Computed values

With r²SCAN + spin-orbit coupling, we obtain for CGaMn₂Ni (space group P4/mmm) a Mn orbital magnetic moment (spin quantization axis along c) of 0.010 μ_B, a C orbital magnetic moment (spin quantization axis along c) of -0.001 μ_B, an orbital magnetic moment of manganese with spins along the a axis of 0.005 μ_B and an orbital magnetic moment of carbon with spins along the a axis of 0.002 μ_B.